RbCuMnI4 in I-4 / r2SCAN+U / volumetric mass density 3.92 g/cm^3
HfZrTi4 in P6/mmm / r2SCAN / magnetization M 0.00 μB per atom